DFT results

[r²SCAN+rVV10] PSG with a 1:8 P:Si atomic ratio (modeled as Si32P4O74), reaction P=O + NH3 → P(NH2)-OH of one molecule with one P=O bond, at one 1.46 Å bond picked as typical, with the attacked P bonded to O at 1.46, O at 1.55, O at 1.57 and O at 1.58 Å, and the double bond's O to 1 P, in the product (remark: the glass is a bond-switching model): distance from the attacked P to the double bond's O = 1.67 Å, P–N distance (attacked atom to the molecule's N) = 1.65 Å, distance between the N of the molecule and the transferred H = 2.44 Å, distance from the double bond's O to the transferred H = 0.98 Å